DFT results

[r2SCAN+rVV10] HfO2 in the polar orthorhombic Pca2_1 structure with Al replacing 3.12% and Y replacing 3.12% of the cations, charge-balanced by vacancies on 1.56% of the O sites, relaxed lattice parameters and positions (zero stress), one Hf30AlYO63 SQS, no configurational averaging: effective coordination number of oxygen = 3.3, average bond length of O = 2.119 Å
[r2SCAN+rVV10] antipolar orthorhombic (Pbca) Hf0.25Zr0.75O2 with Si on 6.25% of the cation sites, stress-free, one quasi-random Zr23Hf7Si2O64 cell: effective coordination number of oxygen = 3.2, average bond length of O = 2.094 Å
[r2SCAN+rVV10] ZrO2 in the centrosymmetric orthorhombic Pbcn structure with scandium substituting for 3.12% of the cations and chlorine for 1.56% of the anions, relaxed lattice parameters and positions (zero stress), one Zr31ScO63Cl SQS, no configurational averaging: effective coordination number of oxygen = 2.9, average bond length of O = 2.096 Å
[r2SCAN+rVV10] polar orthorhombic (Pca21) Hf0.5Zr0.5O2 with Y on 12.5% of the cation sites and compensating vacancies on 3.12% of the O sites, clamped to the polar phase's (111) plane at 0% biaxial strain, in its own lowest orientation, one quasi-random Hf14Zr14Y4O62 cell: effective coordination number of oxygen = 3.4, average bond length of O = 2.146 Å